DFT results

Task: estimate the DFT-PBE result for intermetallic PtCuSn2 (space group P-3m1, no. 164).
Answer: θD^el 219.2 K

Q: What does DFT (LDA) give for Sn2GeSi5 (space group P-42m, no. 111)?
A: The θD^el is 410.9 K.

Task: estimate the PET-OMat-S (machine-learned potential) result for the barium iron tin oxide Ba2FeSnO6 (space group Cmmm, no. 65) (remark: doubtful).
Answer: θD^el 478.8 K

Task: estimate the PET-OMat-S (machine-learned potential) result for In4PAs2Sb (space group Amm2, no. 38).
Answer: θD^el 226.5 K

Task: estimate the PBE+U result for the strontium cerium oxide SrCeO3 (space group P3m1, no. 156).
Answer: θD^el 290.3 K

Task: estimate the DFT-PBE result for the barium strontium hafnium oxide Ba2SrHf3O9 (space group P4/mmm, no. 123).
Answer: θD^el 474.8 K

In experiments on Ag2Se (P212121), the Debye temperature is 141 K (298 K).
Task: estimate the SevenNet-0 (machine-learned potential) result for the silver selenide Ag2Se (space group I4/mmm, no. 139) (remark: doubtful).
Answer: θD^el 82.74 K

Task: estimate the DFT (LDA) result for epsilon-HfH2.
Answer: θD^el 289.2 K

Task: estimate the MACE-MPA-0 (machine-learned potential) result for Al4P3As (space group Amm2, no. 38).
Answer: θD^el 476.7 K

Q: What does AM05 give for HgMg3S2Se2 (space group Cmm2, no. 35)?
A: The θD^el is 217.0 K.

In the lab, ZnO (P63mc) shows a Debye temperature of 416 K (wurtzite, extrapolated to 0 K).
Q: What does PET-MAD-S 1.6+D3(BJ) (machine-learned potential) give for wurtzite ZnO?
A: The θD^el is 389.2 K.

Task: estimate the DFT-PBE result for the indium aluminum phosphide InAl2P3 (space group P3m1, no. 156).
Answer: θD^el 417.5 K